Relaxed structures from a DFT study of In on Si's site near the interface of amorphous SiO2 on amorphous InGaZnO4 (model 2)

They can include metastable forms and reference structures, such as a clean host or a free molecule. Learned potentials proposed many of the starting structures, and made any amorphous part.

A periodic cell (Ga40In41O300Si69Zn40, net moment 1 μB), relaxed in HSE06:
490
Lattice="11 11 0 -11 11 0 0 0 26.7144" pbc="T T T"
In -2.651 5.692 0.042
In 0.001 9.049 0.085
O -7.465 9.079 0.123
O 3.53 9.069 0.132
O 6.966 12.406 0.112
In -2.605 16.727 0.129
In 0.008 20.052 0.095
Zn 9.033 12.145 0.195
Zn -1.978 12.16 0.228
O -4.034 12.425 0.171
O -3.763 3.895 0.509
Zn -0.285 3.516 0.61
Zn -0.272 14.514 0.636
O -3.761 14.921 0.572
O -4.273 6.872 0.738
O 6.748 6.898 0.765
O -4.178 9.442 0.917
O 6.794 9.453 0.947
Zn 5.884 11.13 0.948
O -1.247 10.563 1.002
O 9.756 10.558 1.001
Zn -5.111 11.108 0.954
Ga 2.551 10.537 1.108
Ga -8.444 10.551 1.103
Zn 2.686 7.573 1.224
Zn 2.687 18.59 1.224
O -1.228 18.847 1.341
O -1.212 7.87 1.357
O -1.495 2.398 1.738
Zn 2.344 2.594 1.718
O 3.991 6.275 1.722
Zn 2.353 13.579 1.737
O 3.981 17.28 1.71
O 1.471 9.184 1.81
O -6.759 11.031 1.809
O 4.236 11.037 1.801
O -1.487 13.408 1.774
O 1.473 20.196 1.809
O 0.985 4.084 2.023
O -1.943 5.335 2.048
O 1.001 15.079 2.047
O -1.918 16.33 2.109
O -9.354 11.879 2.151
O 1.644 11.868 2.16
Zn -0.272 6.543 2.335
In -2.485 9.243 2.281
In 8.507 9.24 2.273
Zn -0.438 0.763 2.433
Zn -0.431 11.754 2.44
Zn -0.279 17.565 2.378
In -3.095 3.431 2.579
In -5.255 6.668 2.595
In 5.752 6.668 2.609
In -3.095 14.426 2.621
O 1.512 6.841 2.939
O 1.51 17.856 2.946
O -7.485 14.361 2.976
O 3.54 14.367 2.96
In 2.874 5.282 3.212
In 2.86 16.278 3.193
O -4.395 13.029 3.417
O 6.613 13.023 3.375
O 7.483 7.646 3.472
O -3.525 7.651 3.46
Ga -6.439 10.282 3.492
Ga 4.563 10.278 3.475
O 8.93 10.82 3.542
O -4.236 5.08 3.634
Ga 1.643 8.598 3.635
O -2.077 10.821 3.559
Ga 1.649 19.608 3.64
O -7.461 8.776 3.733
O 3.537 8.776 3.739
O -4.235 16.079 3.661
In 0.095 3.637 3.83
Ga -2.499 5.988 3.797
O -4.645 10.203 3.793
O 6.355 10.2 3.784
In 0.079 14.63 3.84
Ga -2.501 16.985 3.842
Zn -6.2 13.418 4.031
Zn 4.815 13.413 4.014
O 0.159 1.659 4.222
O 0.156 12.653 4.228
Zn -9.086 11.841 4.264
Zn 1.915 11.831 4.272
O -1.842 4.058 4.364
O 4.451 6.279 4.435
O -0.918 6.701 4.403
Ga 7.362 11.675 4.423
O -1.847 15.06 4.408
O 4.445 17.277 4.42
O -0.92 17.713 4.433
O -7.143 11.642 4.519
O 3.866 11.638 4.506
Ga -3.646 11.673 4.453
O 0.924 10.016 4.612
O 0.926 21.023 4.619
O 1.548 4.665 5.092
Zn -4.117 8.691 5.134
Zn 6.886 8.694 5.125
Zn -0.912 11.129 5.148
Zn 10.092 11.115 5.143
O 1.549 15.665 5.077
Ga -5.261 16.151 5.342
Ga 5.74 16.158 5.32
Ga -7.28 7.728 5.466
Ga 3.715 7.732 5.471
O 1.784 7.791 5.545
O 8.626 12.35 5.642
O -6.442 14.679 5.598
O 4.571 14.671 5.583
O 1.791 18.799 5.554
O -2.384 12.349 5.673
O -5.978 9.025 5.987
O 5.036 9.014 5.989
In 0.247 6.361 6.111
O -4.368 6.732 6.131
O 6.64 6.723 6.148
O 8.311 9.574 6.111
Ga 2.775 14.638 6.121
In 0.254 17.358 6.121
Ga 2.768 3.645 6.154
O -2.725 9.593 6.161
O 6.174 11.971 6.239
O -4.838 11.973 6.274
O -8.655 12.839 6.286
O 2.34 12.834 6.254
In -1.98 3.25 6.379
O -3.948 4.231 6.391
In -1.994 14.244 6.421
O -3.958 15.223 6.426
Ga 1.094 9.497 6.459
In -6.695 11.082 6.536
In 4.323 11.064 6.511
Ga 1.096 20.501 6.467
O -0.002 10.989 6.909
O -0.003 21.993 6.92
O 3.958 17.697 7.043
O -1.451 5.312 7.073
O 3.941 6.706 7.053
O -1.456 16.312 7.106
Ga -3.264 5.796 7.308
O -8.311 9.912 7.28
O 2.698 9.895 7.257
Zn -3.15 11.384 7.317
Zn 7.859 11.394 7.281
Zn -4.846 13.694 7.301
Zn 6.159 13.699 7.253
Ga -3.265 16.795 7.334
Ga 0.881 1.512 7.415
O -0.141 3.03 7.388
O -0.131 8.349 7.449
Ga 0.884 12.508 7.394
O -0.14 14.024 7.387
O -0.131 19.343 7.449
Zn 5.556 7.738 7.507
Zn -5.444 7.754 7.508
Ga -1.948 8.853 7.612
Ga -1.953 19.843 7.584
O 2.812 4.138 7.912
O 2.805 15.128 7.876
O 8.048 13.287 8.122
O 1.038 6.113 8.178
O -2.972 13.266 8.175
O 1.043 17.101 8.163
O -2.782 7.385 8.316
Ga 2.94 5.975 8.381
Ga 2.942 16.959 8.353
O -2.78 18.399 8.354
Zn -0.088 4.547 8.602
O -6.599 11.643 8.613
O 4.425 11.605 8.579
Zn -0.07 15.527 8.615
O 8.357 10.125 8.785
O -2.63 10.102 8.855
Zn -7.688 13.525 8.903
Zn 3.327 13.519 8.857
O -5.597 14.091 9.033
O 5.392 14.069 8.98
O -3.849 5.281 9.055
O 5.418 8.73 9.075
O -5.584 8.767 9.063
O -9.375 12.482 9.1
O 1.652 12.462 9.064
O -3.84 16.28 9.075
Ga 0.625 7.84 9.239
In -7.462 9.718 9.18
In 3.549 9.699 9.156
Ga 0.636 18.824 9.228
O 2.542 18.749 9.537
O 2.534 7.762 9.561
Ga -2.411 2.719 9.802
O 4.146 5.78 9.827
Ga -2.337 6.223 9.814
O 4.111 16.738 9.816
Ga -2.313 17.188 9.826
Ga -2.43 13.688 9.866
Ga -5.366 15.679 9.935
Ga 5.618 15.654 9.888
Zn 9.808 10.595 10.013
O 0.455 20.572 10.045
O -1.538 4.417 10.12
O 0.442 9.584 10.07
Zn -1.222 10.602 10.14
O -1.533 15.39 10.136
O -1.064 1.527 10.203
O -0.726 7.11 10.238
O -1.045 12.529 10.178
O -0.683 18.055 10.245
In -3.993 9.033 10.323
In 7.027 8.972 10.305
In 5.279 12.341 10.391
In -5.703 12.383 10.417
Ga 0.687 13.006 10.501
Ga 0.669 2.008 10.55
O 3.704 13.63 10.831
O 1.068 14.808 10.83
O 1.031 3.805 10.903
O -7.301 13.658 10.88
O 3.488 10.571 11.034
O -7.58 10.55 11.058
O 7.331 13.162 11.076
Ga 3.624 18.065 11.128
Ga 3.678 7.084 11.157
O -3.178 7.201 11.155
O -3.66 13.143 11.181
O -3.148 18.14 11.183
O 6.096 10.645 11.316
O -4.937 10.671 11.309
O 8.708 9.749 11.521
Ga 2.729 3.914 11.702
O -2.33 9.814 11.675
In -9.495 10.109 11.746
In 1.571 10.116 11.716
Ga 2.759 14.9 11.654
O 5.882 15.738 11.716
Zn -0.382 15.714 11.849
O -5.074 15.76 11.763
Zn -0.443 4.703 11.902
O -5.786 7.851 11.871
O 5.282 7.864 11.892
O 0.901 1.11 12.129
O 0.902 12.1 12.071
O 2.947 16.666 12.25
In -1.379 18.953 12.241
O 2.997 5.683 12.27
In -1.387 7.973 12.27
O 2.711 8.284 12.287
O 2.614 19.235 12.262
In 7.656 11.433 12.41
In -4.378 6.413 12.721
In -6.702 9.607 12.736
In 4.4 9.663 12.729
In -3.517 11.372 12.652
Zn -4.121 14.383 12.718
Zn 6.867 14.377 12.66
O -0.248 6.337 12.819
In -4.353 17.431 12.783
O -0.284 17.309 12.859
Zn 1.442 7.069 13.169
Zn 1.411 18.026 13.197
O 0.321 9.046 13.269
O 0.235 20.06 13.304
O 2.665 14.383 13.422
O 2.561 3.444 13.474
O -2.974 4.713 13.502
O 6.196 12.788 13.478
O -0.533 14.516 13.546
O -0.694 3.499 13.605
O -4.844 12.879 13.645
O -2.92 15.659 13.608
O -2.886 7.467 13.804
O -8.601 10.424 13.789
O 2.405 10.552 13.761
O 9.015 11.773 13.816
O -2.897 18.595 13.812
In 0.9 2.147 13.896
In 1.024 13.077 13.86
O -5.445 10.497 14.063
O 5.553 10.444 14.219
O -2.222 11.87 14.174
In 3.446 5.077 14.312
In 3.443 16.068 14.269
O -5.755 6.204 14.393
Si 1.119 9.879 14.441
O 5.281 6.164 14.471
Si -1.724 15.046 14.518
Si 1.089 20.826 14.484
Si -1.876 4.118 14.556
Si -5.548 11.954 14.802
Si 5.614 11.963 14.757
O 0.107 11.072 14.914
O 2.165 6.534 15.049
O -10.86 11.041 15.016
O -2.061 9.449 15.059
Si 9.498 11.014 15.123
O -7.059 12.509 15.085
O 2.146 17.477 15.094
O 4.178 12.547 15.233
Si -2.873 8.087 15.291
O 8.813 9.577 15.278
Si -1.496 10.941 15.306
Si -2.827 19.114 15.34
O -2.729 3.05 15.43
O -2.315 13.738 15.358
O -7.005 8.223 15.587
O -1.217 5.071 15.714
Si -5.727 7.231 15.677
O -4.436 8.16 15.739
O 4.068 8.181 15.707
O 1.482 8.963 15.711
O 1.66 13.448 15.716
O 1.396 19.878 15.748
O 1.54 2.534 15.754
Si 5.311 7.144 15.797
O -1.241 15.904 15.823
O 6.662 7.98 15.928
Si 2.519 7.779 16.037
O 6.607 12.134 16.041
Si 2.499 18.753 16.05
Si -7.928 13.381 16.111
Si 3.178 13.405 16.141
O 3.854 3.917 16.224
O -4.835 11.916 16.224
O 3.867 14.986 16.163
O -1.872 18.317 16.349
O -2.175 7.293 16.495
O 9.191 11.822 16.477
Si 7.975 12.875 16.487
O -1.701 11.327 16.819
O -5.913 6.227 16.934
O 5.03 6.126 17.026
In -3.188 12.647 17.007
Si -1.648 5.879 17.051
Si -1.589 16.907 17.058
Si 4.644 15.755 17.421
Si -6.249 15.597 17.458
O 2.414 7.481 17.599
O -7.88 12.831 17.615
O -4.865 14.798 17.625
O 2.557 18.522 17.63
O 3.194 12.929 17.668
O -2.792 5.099 17.886
O 5.909 14.902 17.852
O -2.89 16.428 17.887
O 7.965 13.445 17.994
O -0.481 6.209 18.118
O -0.427 17.133 18.158
O -10.261 11.703 18.408
O 0.799 11.738 18.413
Si -3.608 3.855 18.503
O -2.633 13.831 18.486
Si -3.544 15.119 18.58
O 3.637 15.852 18.649
Si -9.005 12.71 18.756
Si 2.065 12.718 18.796
O 3.993 4.554 18.864
O 1.371 3.137 19.19
Si 2.531 7.841 19.165
Si 2.579 18.915 19.198
O -1.098 9.723 19.269
O 1.46 14.132 19.283
O -1.121 20.717 19.276
O -8.004 9.447 19.466
O 2.963 9.365 19.456
Si -0.117 11.008 19.547
Si 10.861 10.993 19.579
Si -0.194 6.498 19.693
Si -0.127 17.516 19.712
O 3.67 6.943 19.832
O 1.132 7.406 19.822
O 1.133 18.515 19.767
O 2.947 11.995 19.95
O -8.123 12.07 19.956
O 3.645 18.045 20.021
O -3.633 3.885 20.11
O -3.969 15.398 20.091
Si 3.769 5.401 20.239
Si 3.804 16.456 20.151
O -1.069 1.089 20.343
O -1.047 12.086 20.337
O -0.029 5.044 20.408
O -1.324 7.393 20.442
Si 2.573 10.533 20.518
Si -8.431 10.598 20.533
O 0.158 16.114 20.487
O -1.292 18.381 20.453
Si 1.149 3.94 20.58
Si -1.691 8.961 20.612
O 0.977 10.474 20.631
Si -1.697 19.942 20.624
O -10.025 10.48 20.652
Si 1.293 14.962 20.658
O 5.266 16.255 20.72
O 2.474 4.781 20.945
O -3.282 9.038 20.962
O 7.715 9 20.986
O 2.676 15.727 21.034
O 4.957 5.364 21.289
Si 6.501 15.46 21.354
Si -4.635 15.648 21.527
O 0.93 2.827 21.73
O -1.161 9.948 21.843
O 9.829 9.951 21.84
Si -1.572 11.561 21.781
Si 9.397 11.56 21.786
O 1.015 13.856 21.798
O -3.193 11.521 21.881
O 7.778 11.509 21.865
O 3.21 10.401 21.967
O -7.766 10.504 21.971
O -3.642 5.486 22.221
Si -3.725 10.002 22.22
Si 7.26 9.989 22.221
O 5.879 14.261 22.234
O -5.316 9.878 22.3
O 5.672 9.857 22.308
O -4.987 14.263 22.287
O -3.698 16.623 22.359
O -0.972 1.492 22.936
O -0.937 12.497 22.925
Si -6.552 10.624 23.005
Si 4.419 10.592 22.996
Si 0.445 2.256 23.154
Si 0.469 13.262 23.185
O 4.861 12.107 23.308
O -1.376 5.004 23.386
O -2.181 7.407 23.369
O -6.062 12.118 23.358
O -1.404 16.009 23.439
O -2.109 18.442 23.44
Si -2.738 5.884 23.495
Si -5.621 13.639 23.618
Si 5.302 13.624 23.58
Si -2.723 16.947 23.59
O -3.139 9.728 23.716
O 7.857 9.749 23.716
O -9.617 12.231 24.006
O 1.391 12.23 24.041
O 0.466 3.489 24.18
O -6.984 14.371 24.166
O 3.955 14.356 24.162
O 0.445 14.483 24.221
O 0.946 6.008 24.282
O 0.941 17.003 24.292
Si -2.118 8.658 24.394
O -7.051 9.93 24.362
O 3.949 9.928 24.378
Si -2.103 19.721 24.427
Si -0.22 4.9 24.482
Si -0.228 15.901 24.516
O 6.451 13.785 24.723
O 3.217 7.379 24.784
O -4.499 13.815 24.785
O 3.217 18.378 24.782
O -3.467 5.619 24.88
O -0.688 9.16 24.866
O -0.68 20.252 24.887
O -3.433 16.696 24.985
Si 2.072 6.392 25.377
Si -6.981 8.672 25.362
Si 4.02 8.667 25.371
Si 2.07 17.394 25.382
O -5.408 8.306 25.472
O 5.592 8.299 25.487
Si 1.224 1.296 25.634
Si 3.493 3.542 25.685
Si 1.215 12.291 25.665
Si 3.473 14.536 25.691
O -2.827 8.153 25.792
O 8.179 8.246 25.824
O 2.801 4.985 25.875
O 2.795 15.986 25.886
O -0.781 4.903 26.023
O -0.761 15.912 26.066
O -0.195 1.849 26.173
O 2.391 2.404 26.215
O -0.204 12.846 26.203
O 2.378 13.401 26.247
O 1.55 10.838 26.272
O -9.431 10.852 26.258
Si 6.36 13.864 26.343
Si -4.63 13.889 26.4
O 1.326 7.15 26.59
Si -4.242 8.22 26.554
Si 6.757 8.239 26.571
O 4.765 14.168 26.639
O 1.328 18.165 26.588
O -6.233 14.183 26.663

A periodic cell (Ga40In41O300Si69Zn40, charge -1), relaxed in HSE06:
490
Lattice="11 11 0 -11 11 0 0 0 26.7144" pbc="T T T"
In -2.655 5.694 0.047
In -0.004 9.048 0.086
O -7.468 9.083 0.12
O 3.521 9.077 0.128
O 6.956 12.41 0.118
In -2.604 16.736 0.139
In 0.004 20.054 0.094
Zn 9.028 12.145 0.197
Zn -1.982 12.162 0.229
O -4.037 12.43 0.171
O -3.774 3.9 0.512
Zn -0.291 3.515 0.614
Zn -0.278 14.517 0.642
O -3.764 14.927 0.575
O -4.276 6.878 0.734
O 6.745 6.907 0.767
O -4.179 9.448 0.912
O 6.789 9.46 0.953
O -1.251 10.563 0.998
O 9.754 10.558 1.002
Zn -5.111 11.115 0.962
Zn 5.881 11.138 0.969
Ga 2.542 10.542 1.112
Ga -8.448 10.555 1.103
Zn 2.684 7.579 1.227
Zn 2.685 18.593 1.225
O -1.234 18.845 1.338
O -1.22 7.87 1.356
O -1.507 2.397 1.733
Zn 2.339 2.595 1.72
O 3.99 6.279 1.718
Zn 2.342 13.577 1.75
O 3.977 17.28 1.707
O 1.464 9.185 1.812
O -6.762 11.032 1.81
O 4.226 11.039 1.808
O -1.494 13.408 1.773
O 1.468 20.199 1.807
O 0.978 4.082 2.025
O -1.948 5.334 2.049
O 0.993 15.079 2.055
O -1.921 16.331 2.114
O -9.356 11.881 2.152
O 1.635 11.867 2.167
Zn -0.276 6.545 2.338
In -2.49 9.246 2.283
In 8.503 9.239 2.276
Zn -0.441 0.764 2.435
Zn -0.441 11.756 2.448
Zn -0.285 17.568 2.385
In -3.101 3.429 2.583
In -5.258 6.664 2.593
In 5.75 6.669 2.612
In -3.098 14.427 2.626
O 1.51 6.842 2.935
O 1.509 17.858 2.939
O -7.478 14.366 2.959
O 3.543 14.371 2.952
In 2.874 5.284 3.211
In 2.857 16.279 3.196
O -4.398 13.027 3.416
O 6.603 13.02 3.376
O -3.527 7.647 3.454
O 7.482 7.647 3.473
Ga -6.439 10.284 3.493
Ga 4.555 10.281 3.484
O 8.922 10.822 3.54
O -4.24 5.077 3.635
Ga 1.64 8.596 3.639
O -2.078 10.829 3.553
Ga 1.646 19.61 3.64
O -7.463 8.777 3.726
O 3.533 8.777 3.737
O -4.238 16.079 3.662
In 0.091 3.64 3.838
Ga -2.503 5.985 3.799
O -4.643 10.205 3.783
O 6.349 10.203 3.786
In 0.077 14.633 3.853
Ga -2.505 16.984 3.851
Zn -6.204 13.42 4.028
Zn 4.806 13.415 4.021
O 0.149 1.658 4.214
O 0.15 12.655 4.232
Zn -9.089 11.847 4.278
Zn 1.906 11.834 4.29
O -1.85 4.057 4.364
O 4.45 6.283 4.428
O -0.917 6.694 4.4
Ga 7.354 11.676 4.431
O -1.852 15.061 4.411
O 4.446 17.279 4.413
O -0.92 17.711 4.434
O -7.139 11.642 4.523
O 3.859 11.641 4.515
Ga -3.65 11.677 4.462
O 0.917 10.015 4.615
O 0.924 21.026 4.615
O 1.547 4.668 5.084
Zn -4.115 8.688 5.127
Zn 6.883 8.693 5.129
Zn 10.083 11.112 5.143
O 1.549 15.667 5.079
Zn -0.918 11.118 5.156
Ga -5.269 16.15 5.346
Ga 5.733 16.155 5.323
Ga -7.283 7.73 5.46
Ga 3.716 7.731 5.472
O 1.786 7.79 5.541
O 1.789 18.799 5.545
O 8.622 12.353 5.643
O -6.453 14.682 5.583
O 4.558 14.676 5.58
O -2.378 12.352 5.674
O -5.974 9.023 5.974
O 5.034 9.015 5.988
In 0.243 6.362 6.116
O -4.368 6.727 6.128
O 6.638 6.72 6.14
O -2.697 9.576 6.122
O 8.313 9.576 6.104
Ga 2.767 14.642 6.134
In 0.245 17.361 6.135
Ga 2.763 3.648 6.152
O 6.172 11.973 6.245
O -4.825 11.969 6.27
O -8.675 12.844 6.262
O 2.334 12.837 6.264
In -1.988 3.254 6.384
O -3.96 4.226 6.396
In -1.989 14.249 6.431
O -3.968 15.218 6.429
Ga 1.092 9.499 6.463
In -6.68 11.075 6.539
In 4.321 11.068 6.524
Ga 1.097 20.503 6.465
O 0.004 10.993 6.916
O 10.996 10.994 6.913
O 3.952 6.691 7.042
O 3.954 17.692 7.029
O -1.461 5.315 7.073
O -1.465 16.313 7.102
Ga -3.271 5.794 7.314
O -8.305 9.908 7.27
O 2.698 9.891 7.256
Zn -3.133 11.391 7.321
Zn 7.862 11.395 7.287
Zn -4.831 13.686 7.324
Zn 6.16 13.695 7.281
Ga -3.274 16.79 7.338
Ga 0.874 1.516 7.408
O -0.142 3.038 7.377
O -0.132 8.34 7.436
Ga 0.882 12.514 7.416
O -0.13 14.038 7.391
O -0.131 19.341 7.436
Zn -5.449 7.746 7.5
Zn 5.557 7.733 7.51
Ga -1.951 8.843 7.593
Ga -1.955 19.84 7.58
O 2.818 4.131 7.91
O 2.81 15.138 7.886
O 8.047 13.286 8.125
O 1.041 6.1 8.162
O -2.958 13.274 8.174
O 1.039 17.098 8.165
O -2.792 7.389 8.325
O -2.794 18.399 8.336
Ga 2.949 5.973 8.379
Ga 2.944 16.974 8.358
Zn -0.076 4.539 8.615
O -6.591 11.649 8.607
O 4.41 11.611 8.586
Zn -0.067 15.524 8.652
O -2.624 10.111 8.811
O 8.363 10.124 8.78
Zn -7.675 13.51 8.892
Zn 3.32 13.537 8.882
O -5.58 8.768 9.045
O -5.59 14.084 9.047
O 5.389 14.064 9.005
O -3.841 5.266 9.056
O 5.418 8.739 9.068
O -9.375 12.482 9.085
O 1.646 12.482 9.088
O -3.847 16.285 9.082
Ga 0.637 7.836 9.23
In -7.457 9.724 9.176
In 3.543 9.696 9.163
Ga 0.639 18.828 9.226
O 2.543 7.745 9.522
O 2.547 18.743 9.521
Ga -2.412 2.713 9.808
O 4.159 5.772 9.822
Ga -2.326 6.206 9.815
O 4.141 16.758 9.799
Ga -2.316 17.194 9.825
Ga -2.428 13.687 9.876
Ga 5.627 15.652 9.909
O 0.472 9.59 10.042
Zn 9.814 10.59 10.017
Ga -5.354 15.661 9.97
O 0.474 20.583 10.027
O -1.532 4.407 10.122
Zn -1.212 10.586 10.105
O -1.538 15.394 10.131
O -1.055 1.525 10.182
O -0.713 7.101 10.221
O -1.044 12.517 10.18
O -0.703 18.087 10.221
In -3.984 9.001 10.306
In 7.026 8.983 10.305
In 5.247 12.336 10.42
Ga 0.677 2.005 10.542
In -5.699 12.399 10.455
Ga 0.678 13.002 10.539
O 1.028 3.807 10.889
O -7.329 13.639 10.865
O 3.694 13.656 10.856
O 1.018 14.809 10.875
O -7.582 10.557 11.047
O 3.495 10.574 11.037
O 7.338 13.168 11.087
Ga 3.648 18.055 11.124
Ga 3.696 7.066 11.151
O -3.164 7.162 11.164
O -3.653 13.154 11.179
O -3.153 18.168 11.163
O 6.098 10.649 11.31
O -4.932 10.652 11.275
O 8.717 9.762 11.521
O -2.325 9.758 11.585
Ga 2.728 3.908 11.694
In -9.492 10.111 11.742
In 1.57 10.126 11.715
Ga 2.704 14.885 11.697
O 5.905 15.751 11.732
O -5.098 15.718 11.795
Zn -0.445 4.684 11.913
O -5.763 7.848 11.85
O 5.284 7.856 11.898
Zn -0.49 15.672 11.933
O 0.899 1.113 12.121
O 0.93 12.112 12.113
O 2.695 8.26 12.235
O 2.974 16.658 12.248
In -1.381 18.952 12.248
O 2.633 19.234 12.242
O 2.999 5.673 12.261
In -1.378 7.967 12.263
In 7.651 11.431 12.416
In -3.508 11.356 12.598
In -4.358 6.429 12.748
In -6.692 9.602 12.711
In 4.381 9.635 12.746
Zn 6.889 14.389 12.669
O -0.249 6.325 12.816
Zn -4.05 14.384 12.82
O -0.247 17.328 12.821
In -4.316 17.41 12.766
Zn 1.453 7.041 13.149
Zn 1.438 18.021 13.177
O 0.329 9.04 13.251
O -2.769 15.866 13.304
O 0.234 20.069 13.291
O 2.557 3.442 13.463
O -2.964 4.729 13.54
O -4.938 12.825 13.51
O 6.191 12.805 13.476
O 2.597 14.404 13.466
O -0.703 3.478 13.611
O -0.627 14.496 13.628
O -2.878 7.542 13.817
O -8.607 10.424 13.775
O 2.466 10.462 13.754
O 9.011 11.81 13.814
O -2.894 18.643 13.815
In 0.913 2.14 13.898
In 0.92 13.105 13.925
O -2.164 11.645 14.027
O -5.477 10.456 14.066
O 5.569 10.45 14.194
In 3.481 5.06 14.295
In 3.451 16.077 14.275
O -5.753 6.238 14.397
Si 1.147 9.849 14.43
O 5.305 6.16 14.458
Si -1.86 15.163 14.508
Si 1.086 20.831 14.473
Si -1.865 4.106 14.58
Si 5.614 11.963 14.745
Si -5.561 11.939 14.753
O 0.171 11.066 14.893
O 2.181 6.504 15.037
O -10.857 11.055 14.999
Si 9.501 11.043 15.114
O -7.074 12.495 15.071
O -2.929 14.175 15.134
O 2.157 17.493 15.086
O 4.181 12.546 15.231
Si -2.862 8.076 15.344
O -1.908 9.355 15.307
O 8.798 9.62 15.274
Si -1.461 10.912 15.256
Si -2.836 19.155 15.343
O -2.747 3.068 15.471
O -7.01 8.246 15.602
O -1.16 5.026 15.737
Si -5.722 7.269 15.682
O -4.439 8.209 15.738
O 4.063 8.178 15.667
O 1.471 8.922 15.704
O 1.387 19.889 15.742
O 1.549 2.542 15.756
Si 5.315 7.151 15.774
O 1.667 13.451 15.753
O -1.217 16.027 15.759
O 6.646 8.015 15.914
Si 2.525 7.754 16.021
O 6.612 12.112 16.027
Si 2.495 18.767 16.047
O -4.8 11.948 16.142
Si -7.915 13.38 16.103
Si 3.191 13.413 16.142
O 3.878 3.912 16.203
O 3.896 14.993 16.158
O -1.903 18.389 16.393
O -2.313 7.144 16.524
O 9.212 11.848 16.473
Si 7.964 12.861 16.497
O -1.635 11.553 16.681
In -3.132 12.886 16.694
O -5.901 6.251 16.934
O 5.03 6.139 17.006
Si -1.595 16.947 17.039
Si -1.623 5.813 17.076
Si -6.252 15.613 17.449
Si 4.671 15.774 17.414
O 2.452 7.475 17.591
O -7.874 12.848 17.616
O 2.541 18.531 17.628
O 3.229 12.95 17.677
O -4.886 14.825 17.692
O 5.948 14.939 17.844
O -2.884 16.442 17.877
O -2.671 4.979 17.976
O 7.911 13.364 18.027
O -0.447 6.243 18.099
O -0.428 17.165 18.148
O -10.257 11.723 18.411
O 0.813 11.768 18.396
O -2.611 13.829 18.389
Si -3.597 3.797 18.538
Si -3.505 15.108 18.567
O 3.664 15.859 18.644
O 3.92 4.596 18.817
Si -8.998 12.731 18.755
Si 2.08 12.742 18.787
O 1.372 3.153 19.198
Si 2.553 7.859 19.152
O -1.11 9.767 19.238
Si 2.575 18.928 19.193
O 1.474 14.153 19.28
O -1.116 20.737 19.278
O 2.983 9.386 19.432
O -8.011 9.462 19.459
Si -0.117 11.044 19.52
Si 10.867 11.013 19.581
Si -0.175 6.53 19.676
Si -0.13 17.532 19.701
O 1.147 7.442 19.808
O 1.135 18.527 19.776
O 3.676 6.968 19.857
O 2.949 12.014 19.95
O -8.12 12.088 19.958
O 3.653 18.062 20.006
O -3.663 3.825 20.143
O -3.855 15.36 20.113
Si 3.814 16.474 20.141
Si 3.772 5.412 20.215
O -1.068 1.107 20.346
O -1.026 12.121 20.334
O -0.009 5.08 20.403
O -1.312 7.427 20.414
Si 2.572 10.545 20.497
Si -8.427 10.613 20.528
O 0.159 16.13 20.48
O -1.29 18.399 20.454
Si 1.159 3.966 20.583
Si -1.688 8.994 20.58
O 0.977 10.478 20.593
Si -1.694 19.958 20.621
O -10.023 10.502 20.658
Si 1.297 14.984 20.652
O 5.273 16.274 20.725
O -3.276 9.058 20.948
O 2.491 4.794 20.956
O 7.716 9.019 20.982
O 2.681 15.752 21.025
O 5.004 5.337 21.206
Si 6.484 15.451 21.366
Si -4.596 15.629 21.502
O 0.925 2.857 21.737
O -1.154 9.969 21.82
O 9.827 9.967 21.841
Si -1.562 11.584 21.767
Si 9.397 11.576 21.786
O 1.026 13.882 21.8
O -3.182 11.539 21.88
O 7.777 11.526 21.867
O 3.202 10.403 21.952
O -7.755 10.51 21.964
O -3.639 5.467 22.226
Si -3.712 10.019 22.21
Si 7.258 10.005 22.217
O 5.836 14.271 22.25
O -5.303 9.893 22.302
O 5.67 9.873 22.302
O -4.979 14.263 22.285
O -3.714 16.627 22.373
O -0.974 1.509 22.937
O -0.928 12.511 22.92
Si -6.545 10.632 23.001
Si 4.406 10.592 22.986
Si 0.445 2.27 23.155
Si 0.475 13.279 23.181
O 4.837 12.107 23.318
O -1.374 5.001 23.391
O -2.187 7.402 23.365
O -6.064 12.126 23.366
O -1.411 16.017 23.447
O -2.119 18.451 23.442
Si -2.738 5.878 23.497
Si -5.617 13.647 23.616
Si 5.275 13.624 23.594
Si -2.732 16.955 23.595
O -3.124 9.733 23.704
O 7.853 9.761 23.713
O -9.62 12.237 24.002
O 1.395 12.245 24.043
O 0.47 3.492 24.193
O -6.98 14.381 24.165
O 3.93 14.357 24.177
O 0.444 14.494 24.225
O 0.944 6.012 24.286
O 0.935 17.013 24.294
Si -2.117 8.656 24.386
O -7.051 9.931 24.354
O 3.933 9.918 24.363
Si -2.11 19.732 24.425
Si -0.22 4.903 24.489
Si -0.233 15.909 24.52
O 6.429 13.785 24.731
O 3.219 7.374 24.789
O -4.497 13.824 24.786
O 3.215 18.382 24.781
O -3.466 5.615 24.882
O -0.683 9.148 24.862
O -0.685 20.259 24.886
O -3.433 16.71 24.996
Si 2.071 6.391 25.382
Si -6.983 8.678 25.358
Si 4.013 8.669 25.37
Si 2.064 17.403 25.383
O -5.41 8.309 25.469
O 5.588 8.311 25.49
Si 1.222 1.299 25.631
Si 3.493 3.543 25.684
Si 1.207 12.299 25.666
Si 3.457 14.543 25.707
O -2.831 8.159 25.785
O 8.172 8.265 25.825
O 2.797 4.984 25.878
O 2.784 15.995 25.896
O -0.783 4.907 26.028
O -0.761 15.919 26.072
O -0.198 1.849 26.174
O 2.391 2.403 26.21
O -0.214 12.851 26.199
O 1.543 10.846 26.273
O -9.433 10.854 26.255
O 2.363 13.409 26.26
Si -4.63 13.894 26.401
Si 6.347 13.868 26.35
O 1.325 7.152 26.593
Si -4.244 8.226 26.55
Si 6.753 8.249 26.574
O 4.753 14.175 26.65
O 1.323 18.178 26.587
O -6.234 14.185 26.662
